DFT results

Ga$_{7}$NAs$_{6}$ (R3)
functional: GGA-PBEsol
incompressibility: 78 GPa

LaZrSbO$_{6}$ (P312)
functional: MACE-MPA-0 (machine-learned potential)
incompressibility: 120 GPa

Ba$_{2}$SrMgAg$_{2}$ (I4/mmm)
functional: GGA-PBEsol
incompressibility: 25 GPa

Ag$_{2}$Pd$_{3}$Zn (P4/mmm)
functional: HSE12
remark: doubtful: it relaxed to a cell whose proportions differ from the given one's by over 8%
incompressibility: 127 GPa

Ba$_{2}$Al$_{6}$BiSb (Amm2)
functional: GGA-PBEsol
incompressibility: 46 GPa

Y$_{2}$RuSi (P4/mmm)
functional: MACE-MPA-0 (machine-learned potential)
incompressibility: 90 GPa

CdAu$_{2}$Al (P4/mmm)
functional: GGA-PBEsol
incompressibility: 122 GPa

AgHg$_{2}$InSeS$_{3}$ (Cm)
functional: MACE-MPA-0+D3(BJ) (machine-learned potential)
incompressibility: 52 GPa

Rb$_{2}$AgTlI$_{4}$ (P2/m)
functional: LDA
incompressibility: 20 GPa

CaF$_{2}$ (Pnnm)
functional: GGA-PBEsol
incompressibility: 68 GPa
experiment: CaF2 (Fm-3m): bulk modulus = 82.71 GPa (single crystal)

RbTlBa2Cl6 (R3)
functional: r²SCAN
incompressibility: 17 GPa

ZnCd$_{4}$S$_{2}$Te$_{3}$ (R3m)
functional: GGA-PBEsol
incompressibility: 49 GPa

AgCuGa2SSeTe2 (P1, No. 1)
functional: GGA-PBEsol
incompressibility: 59 GPa

Sc$_{2}$In$_{3}$AlN$_{6}$ (Cmmm)
functional: GGA-PBEsol
incompressibility: 195 GPa

Mn5Ru (Cmmm)
functional: r²SCAN
remark: doubtful: it relaxed to a cell whose proportions differ from the given one's by over 8%
incompressibility: 105 GPa

LaAuO$_{3}$ (P2$_{1}$/m)
functional: GGA-PBEsol
incompressibility: 106 GPa